At the HSE06-D3//r2SCAN+rVV10 level, RuO4 on an aminated monoclinic HfO2(001) slab with 3.8 bridging NH2 and 3.8 bridging OH per nm² (molecular adsorption, coverage 0.95 nm⁻²) (remark: not checked against measurements; the surface is metastable, as it has a lower form) shows an adsorption energy, negative when adsorption is favourable of -0.68 eV.

According to PBE0-D3(BJ)/SMD//B3LYP-D4, the aqueous oxidation of the SiH(OH)-Si back bond at an edge site of an H-capped Si10 cluster modelling silicon (100), by peracetic acid with HF (3 more explicit waters, c(etchant) = 1 mol/L, etchant preassembled, oxidation in multiple steps) (remark: this method missed its lab check; the change with temperature is unreliable) has a log10 k (Eyring, per bond, k in s⁻¹, 80 °C, 1 M preassociated etchant) of 0.7.

At the harmonic transition-state theory on RPBE//rev-vdW-DF2 level, the reaction Rh(EtCp)(cod)* → Rh(cod)* + (EtCp)* on Rh(211) precovered with 7.9 NH per nm² (1.78 nm² cell, cod: 1,5-cyclooctadiene) (remark: only an estimate, as no saddle converged; may be too fast, as any rise to the separated fragments isn't counted; the reactant is unbound in this method, so this means little) shows a log10 of the forward rate constant in s⁻¹ at 200 °C of -15.7, a log10 of the forward rate constant in s⁻¹ at 300 °C of -10.9 and a log10 of the forward rate constant in s⁻¹ at 400 °C of -7.4.

At the ωB97M-V/SMD//B3LYP-D4 with no outer waters level, the ligand-exchange equilibrium [TeO(OH)2(H2O)] + H2O2 ⇌ [Te(HO2)(OH)3] + H2O in water (ligand, in any protonation state: peroxide) (remark: not checked against measurements, and ωB97M-V/SMD's mean absolute error on binding constants is 9.3 log units) shows a log K_eq at 25 °C of -0.2 and a standard Gibbs free energy of reaction at 25 °C of 0.9 kJ/mol.

At the optB88-vdW//rev-vdW-DF2 level, the reaction RuF5* → RuF4* + F* on Ru/Si-terminated CsCl-type RuSi(110) precovered with 3.1 N(CH3)2 per nm² (0.97 nm² cell) (remark: the same calculation in rev-vdW-DF2 missed its lab check on clean surfaces' barriers; the saddle has no imaginary mode on a rigid slab; the clean surface's value is doubtful) shows an E_TS(covered) − E_TS(clean), both relative to the gas phase of -0.77 eV.

At the r2SCAN with a full core hole level, an O atom (of a hydroxyl; neighbours Zn at 1.93 Å (which has 4 O), Zn at 1.94 Å (4 O); H at 0.983 Å; 0.98 Å from the defect) at interstitial H (charge +1; as a hydroxyl; nearest metals Zn at 2.4 Å, Ga at 2.5 Å, Zn at 2.5 Å, In at 2.9 Å and In at 3.1 Å) in amorphous In-Ga-Zn-O (In:Ga:Zn = 3:2:1) (1 eV smearing, energy calibration from the experimental ZnO peak position) (remark: such values missed their lab check; a learned potential made the glass) shows an O K-edge absorption onset at a cross section of 0.25 Mb of 533.46 eV, a center of gravity of the O K-edge absorption from 528 to 548 eV of 539.51 eV, a location of the 1st of 3 maxima in the O K-edge absorption cross-section of 538.1 eV, an E_peak (O K-edge XAS, 2nd of 3 peaks) of 540.5 eV and an energy of the 3rd of 3 peaks in the O K-edge XAS spectrum of 543.4 eV.

According to LAK on r2SCAN geometries, an O atom (bonded to 1 Ga and 2 Zn; to 1 Ga and 3 Zn without the defect; 3.67 Å from the defect) at interstitial H (charge +1; as a hydroxyl; nearest metals Zn at 2.4 Å, Zn at 2.4 Å, Zn at 2.5 Å, Zn at 2.6 Å and Zn at 2.8 Å) in amorphous gallium zinc oxide with an atomic Ga:Zn ratio of 1:5 (remark: such values missed their lab check; a learned potential made the glass; includes a lasting rearrangement of the glass; the sign means little, as η is near 1) has a ¹⁷O quadrupolar coupling constant C_Q of -3.82 MHz.

According to PBEsol ΔSCF on r2SCAN geometries, a nearest-neighbor Al_{Sc}–H_{i} pair in cubic Sc2O3 (charge +1, on the Sc site with 6 O at 2.12 Å, atom: O with 1 H at 0.99 Å, 1 Al at 2.06 Å, 3 Sc at 2.24 to 2.39 Å and 1 O at 2.60 Å, 1.0 Å from the defect) (remark: such values missed their lab check) has a ΔBE(O 1s) vs. defect-free bulk of 2.23 eV.

At the HSE06 level, Ni on Si's site in 3C-SiC (F-43m) (3C polytype, charge -1, spin 3/2, about Td symmetry, nucleus: C with 4 Si at 1.88 to 1.90 Å, 4.76 Å from the atom with the most spin, mean of 12 alike) shows a smallest-magnitude principal value of the ¹³C hyperfine tensor of 2.75 MHz, a ¹³C hyperfine tensor eigenvalue with the second-largest absolute value of 2.76 MHz, an A(¹³C) principal value (largest in magnitude) of 4.87 MHz and a core spin-polarisation contribution to the ¹³C Fermi contact term of -0.58 MHz.

According to rev-vdW-DF2, an ordered monolayer of the phosphonic acid C2H7O3P (R-PO(OH)2 → RPO3H* + ½ H2, R = ethyl) on bare Al(111) substrate (3.63 molecules per square nanometre, with 1 in the computational cell) (remark: this kind of calculation missed its lab check) has a d_SAM (top uncoated-surface atom to top adsorbate atom, excl. H) of 4.4 angstrom.

At the HSE06 level, Hf0.75Zr0.25O2:Si (Pca2₁, Si on 3.12% of cation sites) (no applied stress, one SQS realization with cell contents Hf23Zr8SiO64) (remark: not checked against measurements) shows a direction-averaged optical permittivity of 4.45.

According to r²SCAN, an O atom (bonded to 3 In and 1 Ga; 3.12 Å from the defect) at interstitial H (charge +1; as a hydroxyl; nearest metals Ga at 2.2 Å, In at 2.6 Å, In at 3.0 Å, Ga at 3.1 Å and In at 3.2 Å) in amorphous indium gallium oxide with an atomic In:Ga ratio of 3:1 (remark: not checked against measurements; a learned potential made the glass; without the cell's charged background, about 0.2 eV higher per unit of positive charge; with the core hole its sign may differ) has an initial-state oxygen 1s core-electron binding energy minus its mean value in the film without defects of 0.47 eV and an initial-state O 1s core-level binding energy shift relative to the same atom in the defect-free structure of 0.48 eV.